Simulation summary

| Formula | Symmetry | Case | Method | Remark | Result |
|---|---|---|---|---|---|
| monoclinic HfO2(001) after amination, with bridge-bonded NH2 at 3.8 nm⁻² and bridge-bonded OH at 3.8 nm⁻² | - | F atom (in C4F5; bonded to C; F-C 1.36 Å) of reacted hexafluorobutadiene (split into C4F5 (on O) and F (on Hf)), surface concentration Γ = 0.95 nm⁻² | r²SCAN on r²SCAN+rVV10 geometries | the surface is metastable, as it has a lower form; other products may be lower; less sure, as electrons probably drifted into a level that the hole pulls down | QTAIM charge of F in the presence of the core hole, including the hole's charge 0.06 e; extra electrons in the adsorbate's Bader volumes with the core hole relative to the ground state (overestimate of charge transfer) 0.11 |
| hydroxylated (-111) surface of monoclinic ZrO2 with 4.5 bridging OH groups per nm² | - | F atom (bonded to Si; accepting an H bond from O) of intact adsorbed SiF4, surface concentration Γ = 0.75 nm⁻² | r²SCAN on r²SCAN+rVV10 geometries | a bond of the surface opens | ground-state q_Bader(F) -0.85 e; QTAIM charge of F in the presence of the core hole, including the hole's charge -0.03 e; extra electrons in the adsorbate's Bader volumes with the core hole relative to the ground state (overestimate of charge transfer) 0.16 |
| CaF2 | No. 225 | Y_Ca–F_i complex, charge 0, atom: F with 3 Ca at 2.26 to 2.41 Å, 1 Y at 2.28 Å and 1 F at 2.41 Å, 2.3 Å from the defect | r2SCAN meta-GGA | - | F Bader charge q (ground state) -0.83 e; change in F Bader charge relative to the perfect crystal 0.02 e |
| VC | Fm-3m | F trapped at a vacancy of C, F next to 6 V and 12 C | r2SCAN meta-GGA | run without spin, though r2SCAN would give the crystal moments | F Bader charge -0.87 e; volume of the F atom's Bader basin 9.4 Å3 |
| bare, unpassivated (0001) surface of the α polymorph of Al2O3 | - | F atom (bonded to S; F-S 1.54 Å) of intact adsorbed SF4, surface concentration Γ = 0.73 nm⁻² | r²SCAN on r²SCAN+rVV10 geometries | partly dissociated, with a bond stretched by over 18%; at best metastable, as a reacted form is lower | ground-state q_Bader(F) -0.66 e |
| Si(100)-(2×1) with the dangling bond of every dimer atom saturated by one F | - | surface F atom (bonded to Si, and to Ta of the adsorbate; 0.1 Å above the adsorbate-free surface's top heavy atom) beside intact adsorbed TaCl5, surface concentration Γ = 0.85 nm⁻² | r²SCAN on r²SCAN+rVV10 geometries | - | ground-state q_Bader(F) -0.87 e; QTAIM charge of F in the presence of the core hole, including the hole's charge -0.11 e |
| bare W(110) slab | - | F atom (in F3W; bonded to W) of the adsorbed product of the step WF4* → WF3* + F* (earlier: WF6 dissociates at its bond to F, then the fragment gives F to the face), surface concentration Γ = 0.88 nm⁻² | r²SCAN on r²SCAN+rVV10 geometries | the product may have lower forms | ground-state q_Bader(F) -0.65 e; QTAIM charge of F in the presence of the core hole, including the hole's charge 0.01 e; extra electrons in the adsorbate's Bader volumes with the core hole relative to the ground state (overestimate of charge transfer) 0.94 |
| bare GaN(10-10) | - | F atom (bonded to C; one of 6 alike) of intact adsorbed hexafluoroacetylacetone (enol), coverage 1.01 per nm² | r²SCAN on r²SCAN+rVV10 geometries | at best metastable, as a reacted form is lower | ground-state q_Bader(F) -0.66 e; QTAIM charge of F in the presence of the core hole, including the hole's charge 0.07 e; extra electrons in the adsorbate's Bader volumes with the core hole relative to the ground state (overestimate of charge transfer) 0.20; difference between the highest and lowest initial-state F 1s shifts of like atoms 0.57 eV |
| one additional F atom incorporated in an amorphous W36Si14N50 matrix | - | in one cell, at the highest saddle of the easiest endless path, with nearby atoms Si 1.76, W 2.05, N 2.25 Å away | r2SCAN meta-GGA | a learned potential made the glass | net Bader charge of the fluorine atom -0.90 e; approximate partial molar volume of fluorine (per atom) 11.9 Å3; largest shift in a host atom's position (one tungsten atom) 0.74 Å |
| TiN(001)–amorphous SiO2–TiN(001) junction with O added at an areal density of 1.7 nm⁻² | - | added F atom (bonded to 1 Si at 1.65 Å and 1 Ti at 2.21 Å with an angle of 128°; 2.0 Å into the amorphous SiO2 from the electrode's outer plane) at F on O's site (2.0 Å into the amorphous SiO2 from the electrode's outer plane) in a stack | r2SCAN meta-GGA | one small model of the interface | q_Bader(F) in the ground state -0.89 e; number of extra electrons on the core-ionised atom in bands within approximately 1 eV of the Fermi level 0.00 |
| unfunctionalized (10-10) face of ZnO in the wurtzite structure | - | F atom (bonded to Mo; F-Mo 1.85 Å) of intact adsorbed MoF6, surface concentration Γ = 0.75 nm⁻² | r²SCAN on r²SCAN+rVV10 geometries | at best metastable, as a reacted form is lower; a bond of the surface opens | ground-state q_Bader(F) -0.55 e |
| W2C | P-31m | interstitial F, most stable site, F next to 8 C and 6 W | r2SCAN meta-GGA | - | F Bader charge -0.84 e; volume of the F atom's Bader basin 8.7 Å3 |